DFT results

## W3Ni2N (P4132), r2SCAN structure
r2SCAN + Boltzmann transport with a constant mean free path results
remark: this method missed its lab check; the bands' parts of the mean Hall coefficient nearly cancel, so unequal scattering could change even its sign
low-field Hall coefficient R0 at T = 295 K: 2.58 ×10⁻¹⁰ m³/C